First-principles data

## RbAg3TeSe (P3m1)
DFT-r2SCAN results
theoretical bandgap energy: 1.85 eV

## Mg2SnGeSe6 (R3)
DFT-PBEsol results
DOS near EF (about ±0.2 eV): 0.103 states/eV per atom

## SnCuNb2 (P4/mmm)
DFT (LDA) results
DOS near EF (about ±0.2 eV): 0.411 states/eV per atom

## tetragonal scheelite VBiO4, +2% [001] uniaxial strain
GW (G0W0@r²SCAN) results
theoretical lowest direct bandgap: 3.573 eV

## SnNi2Ta2 (Cmmm)
DFT-r2SCAN results
frequency of the lowest Γ-point optical mode (negative values denote imaginary frequencies): 76.75 cm⁻¹

## Cu2Te (C2/m)
rev-vdW-DF2 results
DOS near EF (about ±0.2 eV): 0.255 states/eV per atom

## Fe3VZr2 (R-3m), under 12 GPa
DFT-r2SCAN results
remark: doubtful; without LO-TO splitting
highest optical phonon frequency at Γ: 366 cm⁻¹

## AuPdCa2 (Fm-3m), -0.5% (110) biaxial strain
DFT-HSE06 results
DOS near EF (about ±0.2 eV): 0.342 states/eV per atom
average Fermi velocity: 8.486 10⁵ m/s
E_strain: 0.300 meV/atom
half-trace of the in-plane stress tensor (compression negative): -0.412 GPa

## Hf4TeSe3 (I4mm)
r²SCAN+D3(BJ) results
calculated density: 10.61 g/cc
mean nearest-neighbour (NN) spacing: 2.743 Å
lattice parameter a: 5.039 Å
c: 13.29 Å
average distance d_avg from Te to the 5 nearest atoms: 2.989 Å
average distance d_avg from Se to the 5 nearest atoms: 2.752 Å

## SnLiRbCl6 (P312)
DFT (LDA) results
remark: doubtful
directionally averaged hole effective mass (harmonic mean): 5.176 m_0

## AlMo6Ge (Pm-3)
PBEsol+DMFT results
theoretical bandgap energy: 0.00 eV

## ZnCd3SeTe3 (R3m)
SevenNet-0 (machine-learned potential) results
frequency of the lowest Γ-point optical mode (negative values denote imaginary frequencies): 24.25 cm⁻¹